First-principles data

[optB88-vdW//rev-vdW-DF2] atomic F adlayer on Si-terminated NbSi2(10-12), 1.53 nm² cell (remark: not checked against measurements; the surface itself rearranges; lies above a mixture of thinner and denser layers in rev-vdW-DF2): adlayer formation energy per adsorbate at 5.9/nm², with gas-phase F2 as the reference state = -4.04 eV
[r²SCAN+rVV10 + spin-orbit coupling] substitutional defect Ti_W in an unsupported 2H-WSe2 sheet one monolayer thick (remark: such values missed their lab check): (−1/0) CTL above the VBM = 0.46 eV, (−1/0) CTL below the CBM = 0.95 eV, vacuum-aligned ε(0/-1) = -4.62 eV, (−2/−1) CTL above the VBM = 1.28 eV, (−2/−1) CTL below the CBM = 0.13 eV, vacuum-aligned ε(-1/-2) = -3.81 eV
[r²SCAN-D4//ωB97X-D3(BJ)] gas-phase dissociative electron attachment e⁻ + In(hfac) → In + hfac⁻, hfac: hexafluoroacetylacetonato (remark: not checked against measurements): thermochemical threshold Eth(0 K) = 0.25 eV
[PBE0-D3(BJ)/SMD//B3LYP-D4] Si–Si bond rupture on H₂O attack in aqueous medium (silicon represented by the cluster SiH2(OH)–Si(SiH3)3), 3 further explicit waters, in pure water, direct path with no adduct (remark: this method missed its lab check): ΔGRC relative to isolated reactants (T = 25 °C) = 7.3 kJ mol⁻¹, first-step activation free energy measured from the separated reactants (Si–O formation with Si–Si scission and H transfer, 25 °C) = 74.3 kJ mol⁻¹, relative free energy of the post-cleavage intermediate carrying a new group on its center (25 °C, sum of isolated reactants set to zero) = 43.1 kJ mol⁻¹, relative Gibbs energy of the post-reaction complex (25 °C, separated reactants as zero) = -54.1 kJ mol⁻¹
[optB88-vdW//rev-vdW-DF2] AlI* → Al* + I* on Al-terminated Al3Ta(110) (remark: the same calculation in rev-vdW-DF2 missed its lab check; the saddle has no imaginary mode on a rigid slab): transition-state energy referenced to the vapour-phase reactant = -1.49 eV
[HSE06 on r²SCAN geometries] amorphous oxide with a metal composition of In:Ga:Zn = 1:3:2, O atom (bonded to 2 Ga and 1 Zn; 2.67 Å from the defect) at interstitial H (charge -1; as H on metal; nearest metals Zn at 1.7 Å, Zn at 1.7 Å, Ga at 2.8 Å, Ga at 3.0 Å and Ga at 3.4 Å) (remark: such values missed their lab check; a learned potential made the glass; usually not the lowest form at this charge): oxygen-17 quadrupolar coupling C_Q = 6.31 MHz
[r²SCAN + one-dimensional multiphonon theory with HSE06 coupling] monoclinic InGaZnO4 (IGZO) in P2/m, No. 10, substitutional nitrogen impurity at the oxygen site, with its cations ordered, on the O site with 2 Ga + 2 Zn neighbours at a mean 1.99 Å, net spin 2 μB at charge +1 and 1 μB at charge 0, in a metastable form at charge 0 (remark: one charge is never the lowest (negative U); other routes probably dominate; depends on where the coupling is taken; such values missed their lab check badly, and real capture can be far faster): σn (direct multiphonon, 300 K, q = +1) = 4.3e-21 cm²
[LAK on r²SCAN geometries] amorphous In-Ga-Zn oxide (In:Ga:Zn = 1:3:6), Ga atom (neighbours O at 1.83, 1.85 and 1.86 Å; nearest metal Zn at 2.88 Å; 1.85 Å from the defect) with the most spin in its sphere at an O vacancy (charge +1; the missing O was bonded to 1 In, 1 Ga and 2 Zn; nearest metals Ga at 1.9 Å, Zn at 2.0 Å, Zn at 2.3 Å, In at 2.8 Å and Ga at 3.5 Å) (remark: a learned potential made the glass; this form is never the stable one in HSE06): s-channel spin population in the atom's projector augmented-wave sphere = 0.053 electrons, np↑ − np↓ within the atomic PAW sphere = 0.074 electrons, net spin of d character in the atom's projector augmented-wave sphere = 0.012 electrons
[rev-vdW-DF2] hexagonal WAl5 (10-11) in P6_322, No. 182, outer planes as cut: W/Al/W/Al at depths of 0.0/0.3/0.6/0.9 Å (remark: not checked against measurements): surface energy (at mid-range chemical potentials) = 2.87 J/m², surface energy (Al-poor limit) = 2.77 J/m², surface energy (Al-rich limit) = 2.97 J/m²
[binary-encounter-Bethe (BEB) theory on Hartree-Fock orbitals with an ωB97M-V threshold] gaseous S2F10, name: disulfur decafluoride (remark: its ionization threshold is unsure): total electron-impact ionization cross section at the peak = 13.2 Å²
[BEEF-vdW on rev-vdW-DF2 geometries] clean anatase TiO2(101) surface, ordered monolayer of the thiol C12H10S (R-SH → RS* + H*, R = biphenyl-4-yl, H* on a surface anion), 3.45 molecules per nm², 2 per cell (remark: this kind of calculation missed its lab check; such changes were mostly too negative; protons moved, so the layer isn't quite the equation's product): vacuum level shift ΔE_vac on coating, excluding band bending = -0.85 eV
[r2SCAN] aluminum interstitial in amorphous W36Si14N50, relaxed from the largest voids, mean over sites (remark: a learned potential made the glass): electrons lost by Al at its resting site (Bader analysis) = 2.35 e, VB(Al), relaxed site = 5.3 Å^3, m_Al at the local minimum = 0.0 Bohr magnetons, d_min(Al–X) at rest, X = any neighbouring atom = 1.87 Å
[rev-vdW-DF2] H2O2 adsorbed on Ir(111), with a quarter layer of O in fcc hollows (2×2), coverage 0.98 per nm², intact (remark: at best metastable, as a reacted form is lower in r2SCAN+rVV10): shortest O-Ir bond length between adsorbate and surface = 2.21 Å
[LAK on r²SCAN geometries] amorphous oxide with a metal composition of In:Ga:Zn = 4:1:1, In atom (bonded to 6 O; 3.29 Å from the defect) at an O vacancy holding one H (charge -1; as H on metal; the missing O was bonded to 3 In and 1 Ga; nearest metals In at 1.6 Å, In at 1.7 Å, In at 2.5 Å, In at 3.3 Å and In at 3.4 Å) (remark: such values missed their lab check, which had only other elements; a learned potential made the glass; it may ionize in a larger cell; metals trap two of the electrons, and in HSE06 such forms are almost never as stable as charge +1): indium-115 quadrupolar coupling C_Q = -231 MHz
[HSE06 (relaxed in HSE06)] F_i in a-In-Ga-O (In:Ga = 3:1), at a site where it rests at charge -1 as a fluoride ion, with F bonded to Ga at 2.06 Å, In at 2.15 Å, Fermi level at the conduction band minimum, against ½F2 (remark: a learned potential made the glass; not checked against measurements; one site in one model): E_form, charge state -1 = -2.54 eV
[HSE06] ferroelectric orthorhombic zirconium dioxide, substitutional arsenic impurity at the zirconium site (remark: the host's gap may be too narrow; this method missed its lab check): (−1/+1) CTL above the VBM = 2.54 eV, (−1/+1) CTL below the CBM = 2.99 eV
[r2SCAN] wurtzite ZnO in P63mc, As on O's site, in its lowest form at each charge (remark: not checked against measurements): minimum principal component of the elastic dipole tensor, charge state +1, Fermi level at the valence band maximum (positive for expansion) = 15.1 eV, intermediate principal component of the defect elastic dipole in charge state +1, Fermi energy at the valence-band maximum, positive for a defect that expands the host = 15.4 eV, P1 in the +1 charge state for EF = Ev (elastic dipole principal values ordered P1 ≥ P2 ≥ P3, positive for dilatation of the crystal) = 18.1 eV
[r2SCAN] α-quartz silicon dioxide, substitutional magnesium impurity at the silicon site, net spin 1 μB at charge -1 and 0 μB at charge -2 (remark: from an extrapolated curve; such barriers missed their lab check, and real ones can be far lower): height of the crossing point above the initial-state minimum in the configuration coordinate diagram, hole capture at q = -2 = 1.49 eV
[HSE06-D3(BJ)//r²SCAN+rVV10] AlN(0001), with three F for every four top Al atoms, reaction Al* + F* + Hhfac(g) → Al(hfac)* + HF(g) at a top Al atom (originally bonded to 3 N and 3 F), 1.33 nm² cell (remark: not checked against measurements; the polar slab has an unscreened field): ΔE of ligand uptake = -1.81 eV
[PBEsol on r²SCAN geometries] hexagonal WC (tungsten carbide) in P-6m2, No. 187, ruthenium diffusing by the vacancy mechanism, on W's site, paired with a vacancy of W (remark: not checked against measurements): solute–vacancy binding energy (positive = attractive) = 0.37 eV
[r²SCAN+rVV10] otherwise H-covered Si(111), reaction Ge2H6(g) → GeH3* + GeH3* (dissociative adsorption) at two neighbouring top atoms (bare Si and bare Si), 1.15 nm² cell: ZPE(adsorbed state before reaction) − ZPE(separated reactants) = 0.00 eV, ΔZPE of reaction (separated reactants → product) = 0.03 eV
[HISS] interstitial H near the interface of nitrided SiO2 on 4H-SiC(11-20), 5.3 Å into the 4H-SiC from interface 2, bonded to 1 C + 1 Si at charge +1, bonded to 4 Si at charge -1 (remark: one site in one model; shallow levels aren't counted; its depth differs with its charge): equilibrium defect charge at EF − EV = 0, referenced to the 4H-SiC valence band = 1 e, lowest-formation-energy charge state at the 4H-SiC conduction band minimum = -1 e
[ωB97M-V//ωB97X-D3(BJ)] gas-phase dissociative electron attachment e⁻ + ScH(OMe)2 → ScH(OMe) + OCH3⁻ (remark: not checked against measurements): thermochemical threshold Eth(0 K) = 3.54 eV
[r2SCAN] ZnS in F-43m, slip by 1/2[1-10] on (111), in the shuffle set, with 10×10²⁰ free holes per cm³: magnitude of the slip displacement vector = 3.812 Å
[r²SCAN+rVV10] CoCl2(10-14) facet, top Co atom (originally bonded to 5 Cl) carrying 1 OCH3 (the surface has 1 Cl fewer), 1.49 nm² cell: Co Bader charge = 1.24 e, overall QTAIM (Bader) charge of the ligands = -0.64 e, outward displacement Δz of the cobalt atom = -0.07 Å, shortest cobalt–surface bond length = 2.31 Å, number of remaining Co–surface bonds = 4
[r²SCAN+rVV10] polar α-In2Se3-type monolayer Al2Se3 covered with a monolayer of WS2, 2×2 on √3×√3 cells, rotated by 30°, the polar layer strained to fit, the polar layer's dipole towards WS2, which lies on its fourfold side (remark: not checked against measurements): valence band maximum relative to the vacuum above (at 0.29 of the way from Γ to K in the supercell's folded zone) = -4.716 eV, fraction of the VBM state localized on layer 1 from the bottom = 100 %, fraction of the VBM state localized on layer 2 from the bottom = 0.00 %, conduction band minimum relative to the vacuum above (at K in the supercell's folded zone) = -3.988 eV, projected weight of the lowest-energy conduction band state on layer 1 from the bottom = 0.00 %, projected weight of the lowest-energy conduction band state on layer 2 from the bottom = 100 %
[ωB97M-V//ωB97X-D3(BJ)] gas-phase ion-pair formation e⁻ + P(OEt)2 → P(OEt)⁻ + OEt⁺ (rearranged) + e⁻ (remark: not checked against measurements): thermochemical threshold Eth(0 K) = 9.18 eV
[LAK on r²SCAN+rVV10 geometries] 2H-MoSe2:Cl (P63/mmc, [Cl] = 6.7×10²⁰ cm⁻³, 2.08% of Se sites), bulk layered crystal, periodic array of neutral dopants, at the undoped r2SCAN+rVV10 lattice, no spin-orbit coupling (remark: not checked against measurements): energy of the conduction valley at 0.25 of the way from K to H relative to the band edge (undoped host) = 0.172 eV, change on doping in the energy of the conduction valley at 0.25 of the way from K to H relative to the band edge = 0.052 eV, depth of the valence valley at K below the valence band edge (undoped host) = 0.315 eV, change on doping in the depth of the valence valley at K below the valence band edge = -0.003 eV
[HSE06 (partly with r²SCAN force constants) + T-matrix and Boltzmann transport] cubic C (carbon) in Fd-3m, No. 227, interstitial magnesium, charge +2, no free-carrier scattering, 1e20 defects/cm³ (remark: the same calculation in r2SCAN missed its lab check on dopants that give free carriers; from a small supercell, whose images affect the defect strongly): average rate of phonon scattering by defects at 4 THz = 0.99 ns⁻¹, average rate of phonon scattering by defects at 6 THz = 6.6 ns⁻¹, average rate of phonon scattering by defects at 8 THz = 34 ns⁻¹, average rate of phonon scattering by defects at 12 THz = 390 ns⁻¹, average rate of phonon scattering by defects at 16 THz = 150 ns⁻¹, average rate of phonon scattering by defects at 24 THz = 250 ns⁻¹
[DLPNO-CCSD(T)/CBS//B3LYP-D4 plus ωB97M-V/SMD solvation with no outer waters and a literature proton hydration energy] aqueous equilibrium [Bi(NH3)(H2O)7]³⁺ ⇌ [Bi(NH3)(OH)(H2O)5]²⁺ + H2O + H⁺ (remark: the same calculation in ωB97M-V/SMD missed its lab check; the method's mean absolute error on like measurements is 4.4 log units): −log₁₀ Ka (T = 25 °C) = -2.9
[r2SCAN] cubic boron nitride, interstitial copper, charge +1: d(Cu–N) for the 3 closest N atoms = 1.77 Å, spring constant along the Cu–N axis for each of the 3 nearest N atoms = 24.0 eV/Å², d(Cu–B) for the 3 closest B atoms = 1.83 Å, spring constant along the Cu–B axis for each of the 3 nearest B atoms = 12.8 eV/Å²
[rev-vdW-DF2//r²SCAN+rVV10] OH-terminated hexagonal La2O3(0001) at a coverage of 10.0 OH nm⁻², reaction O-H* + HfCl4 → O-HfCl3* + HCl, 1.20 nm² cell (remark: r2SCAN+rVV10 missed its lab check on barriers; a higher saddle may lie on the way; other bonds change too; the saddle may be that of another motion; the slab has a lower form; the surface has many forms, and lower ones may exist): transition-state energy referenced to the reactants at infinite separation = -2.09 eV